DFT results

The initial uptake of tricarbonyl(trimethylenemethane)ruthenium after the inhibitor 3-hexyne (100 Pa; a layer with a one-molecule gap in each cell wherever it stays) on bare Ru(0001) vs. a-Ta2O5 (4.7 OH/nm²) (precursor at 10 Pa) was studied in transition-state theory on r²SCAN+rVV10 (no better than guessing on published processes) (remark: this method missed its lab check on sticking probabilities; first steps on ideal surfaces, not a film's selectivity; one patch of a glass that a learned potential made; the limits are for a further step that takes 1 s or no time; the slab has a lower form; this approach missed its lab check on selectivity; uptake on Ru(0001) is rough; uptake on Ta2O5 may be too low), where its lower limit of log10 of the uptake rate on Ru(0001) over that on Ta2O5 (150 °C) equals -4.8, its lower limit of log10 of the uptake rate on Ru(0001) over that on Ta2O5 (250 °C) equals -3.9, its lower limit of log10 of the uptake rate on Ru(0001) over that on Ta2O5 (350 °C) equals -3.3, its upper limit of log10 of the uptake rate on Ru(0001) over that on Ta2O5 (150 °C) equals -3.7, its upper limit of log10 of the uptake rate on Ru(0001) over that on Ta2O5 (250 °C) equals -0.4 and its upper limit of log10 of the uptake rate on Ru(0001) over that on Ta2O5 (350 °C) equals 1.1.